Calculated properties

r²SCAN gives ZnNiSe₂ (space group Pmm2) a formation energy of -0.49 eV/atom.
GGA-PBEsol gives TiTa₃C₂N₂ (space group R3̄m) a volume per atom of 10.4 Å3/atom.